First-principles data

| Compound | Symmetry | Functional | Result |
|---|---|---|---|
| Y2AgGaO5 | P31m | HSE06 hybrid DFT | calculated minimum direct band gap 3.84 eV |
| Ba2LuMgH3O3 | No. 160 | HSEsol | calculated minimum direct band gap 4.03 eV; mass density 5.95 g cm⁻³; E_compound − E_competing phases 101 meV atom⁻¹ |
| TlCrTeO6 | No. 163 | r2SCAN meta-GGA | calculated energy band gap 0.3 eV |
| PbMg4Zn14Sn3Te2O32 | No. 5 | r2SCAN meta-GGA | ΔHf -1.8 eV atom⁻¹ |